Calculated properties

Task: estimate the DFT (r2SCAN) result for Ba3RhO6 (C2/m).
Answer: avg. Bader charge (Ba) 1.57 e, avg. Bader charge (Rh) 2.02 e and avg. Bader charge (O) -1.12 e

Task: estimate the r2SCAN+rVV10 result for C13H11Cl2NO4 (P-1).
Answer: nearest-neighbour C–Cl distance 1.73 Å

Q: What does DFT (r2SCAN) give for Er2Pd2In (P4/mbm)?
A: The spectral width of the hyperbolic regime is 0.00 eV and the average interband dielectric loss factor ε″ over the 800–2500 nm band is 43.

Task: estimate the DFT (r2SCAN) result for ZrNbPt4 (C2/m).
Answer: worst-axis resistivity scaling figure of merit ρ0 × λ 21.1 ×10⁻¹⁶ Ω m²